DFT results

nitrogen dangling bond with three Ga neighbours plus an added F atom, near the interface of an Al2O3 on GaN(0001) stack, interface 2 (Al2O3 on N-polar GaN(000-1)), 1.3 Å into the GaN; r²SCAN (remark: one site in one model; the site was built around H, so may be tight; a lower structure may be missing; the passivant doesn't stay bonded at the defect; the defect moves or rebonds away from this site; its depth differs with its charge; not checked against measurements); ΔEb (positive if bound) with respect to F_i 5.1 Å deep in the GaN, EF = E_CBM(GaN): 1.76 eV